Calculated properties

Compound	Space group	System	Functional	Remark	Result	experiment
Ga2O3	Pbcn	-1% uniaxial strain along [001]	GW (G0W0@r2SCAN)	-	computed minimum direct band gap 4.873 eV	unstrained Ga2O3 (β, C2/m): smallest direct gap 4.9 eV (ARPES)
Ti₅Cu	Cmmm, no. 65	-	PET-OMAD-S (machine-learned potential)	doubtful: it relaxed to a cell whose proportions differ from the given one's by over 8%	atomic volume 16 Å³ per atom	-
PdAuNiIn	Pmmm, no. 47	-	BLYP	-	atomic volume 17 Å³ per atom	-
CaMgIn	P4/nmm, no. 129	pressure: 3 GPa	vdW-DF-cx	-	computed bandgap 0.0 eV	-